Simulation summary

| formula | system | method | remark | result |
|---|---|---|---|---|
| amorphous gallium-zinc oxide (5:1 Ga:Zn) | Ga atom (neighbours O at 1.86, 1.87, 1.88 and 1.89 Å; nearest metal Ga at 3.00 Å; 2.06 Å from the defect) at an O vacancy (charge +1; the missing O was bonded to 3 Ga; nearest metals Ga at 1.7 Å, Ga at 1.9 Å, Ga at 2.1 Å, Ga at 2.8 Å and Zn at 3.1 Å) | LAK on r2SCAN geometries | a learned potential made the glass; this form is never the stable one in HSE06 | spin-up minus spin-down s-electron count in the atomic PAW sphere 0.001 electrons; spin-up minus spin-down p occupancy of the atom's PAW sphere 0.000 electrons; d-orbital spin population in the atom's PAW sphere 0.003 electrons |
| amorphous InGaZnO4 quenched at 270 K/ps | Ga atom (neighbours O at 1.87, 1.90 and 1.91 Å; nearest metal Zn at 2.81 Å; 1.32 Å from the defect) with the most spin in its sphere at an O vacancy (charge +1; the missing O was bonded to 2 In and 1 Ga; nearest metals Ga at 1.3 Å, In at 2.3 Å, In at 3.0 Å, Zn at 3.1 Å and Zn at 3.6 Å) | DFT-r2SCAN | a learned potential made the glass; it may ionize in a larger cell; this form is never the stable one in HSE06 | spin-up minus spin-down s-electron count in the atomic PAW sphere 0.149 electrons; spin-up minus spin-down p occupancy of the atom's PAW sphere 0.112 electrons; d-orbital spin population in the atom's PAW sphere -0.004 electrons |
| amorphous InGaZnO_x (In/Ga/Zn molar ratio 1/3/6) | H atom (neighbours Ga at 1.69 Å (which has 3 O), Zn at 1.73 Å (2 O); nearest O at 2.72 and 2.74 Å) at an O vacancy holding one H (charge 0; as H on metal; the missing O was bonded to 1 Ga and 3 Zn; nearest metals Zn at 1.8 Å, Ga at 1.9 Å, Zn at 2.2 Å, Zn at 2.7 Å and Zn at 3.5 Å) | DFT-r2SCAN | a learned potential made the glass; it may ionize in a larger cell; this form is never the stable one in HSE06 | spin-up minus spin-down s-electron count in the atomic PAW sphere 0.016 electrons |
| amorphous indium-gallium oxide (2:1 In:Ga) | In atom (neighbours O at 2.06, 2.12, 2.16, 2.19 and 2.20 Å; nearest metal Ga at 2.90 Å; 4.35 Å from the defect) at an O vacancy (charge +1; the missing O was bonded to 2 In and 1 Ga; nearest metals Ga at 1.8 Å, In at 2.2 Å, In at 2.6 Å, In at 3.2 Å and In at 3.4 Å) | HSE06 on r2SCAN geometries | a learned potential made the glass; it may ionize in a larger cell; this form is never the stable one in HSE06 | spin-up minus spin-down s-electron count in the atomic PAW sphere 0.005 electrons; spin-up minus spin-down p occupancy of the atom's PAW sphere 0.002 electrons; d-orbital spin population in the atom's PAW sphere 0.000 electrons |
| amorphous Ga2O3 | Ga atom (neighbours O at 1.80, 1.84 and 1.90 Å; nearest metal Ga at 2.61 Å; 3.78 Å from the defect) at an O vacancy holding one H (charge 0; as H on metal; the missing O was bonded to 3 Ga; nearest metals Ga at 1.7 Å, Ga at 1.8 Å, Ga at 2.4 Å, Ga at 3.0 Å and Ga at 3.2 Å) | DFT-r2SCAN | a learned potential made the glass; this form is never the stable one in HSE06 | spin-up minus spin-down s-electron count in the atomic PAW sphere 0.061 electrons; spin-up minus spin-down p occupancy of the atom's PAW sphere 0.082 electrons; d-orbital spin population in the atom's PAW sphere 0.019 electrons |
| amorphous In-Ga-Zn oxide (In:Ga:Zn = 1:3:2) | In atom (neighbours O at 2.10, 2.11, 2.17, 2.17, 2.26 and 2.29 Å; nearest metal Ga at 2.93 Å; 5.03 Å from the defect) at an O vacancy holding one H (charge 0; as H on metal; the missing O was bonded to 1 In, 1 Ga and 1 Zn; nearest metals Zn at 1.8 Å, Ga at 1.8 Å, In at 2.5 Å, Ga at 3.1 Å and Zn at 3.2 Å) | LAK on r2SCAN geometries | a learned potential made the glass; this form is never the stable one in HSE06 | spin-up minus spin-down s-electron count in the atomic PAW sphere 0.003 electrons; spin-up minus spin-down p occupancy of the atom's PAW sphere 0.002 electrons; d-orbital spin population in the atom's PAW sphere 0.001 electrons |
| amorphous In-Ga oxide (In:Ga = 1:5) | Ga atom (neighbours O at 1.86, 1.92 and 1.94 Å; nearest metal Ga at 3.09 Å; 1.55 Å from the defect) with the most spin in its sphere at an O vacancy (charge +1; the missing O was bonded to 1 In and 2 Ga; nearest metals Ga at 1.5 Å, Ga at 2.5 Å, In at 2.6 Å, In at 3.4 Å and Ga at 3.6 Å) | HSE06 on r2SCAN geometries | a learned potential made the glass; this form is never the stable one in HSE06 | spin-up minus spin-down s-electron count in the atomic PAW sphere 0.171 electrons; spin-up minus spin-down p occupancy of the atom's PAW sphere 0.110 electrons; d-orbital spin population in the atom's PAW sphere 0.007 electrons |